Task: estimate the r²SCAN result for Li2PaIrO6 [R-3].
Answer: average volume per atom 12 Å³/atom

Task: estimate the r²SCAN result for Nb₃TeS [P2₁/m].
Answer: average volume per atom 20 Å³/atom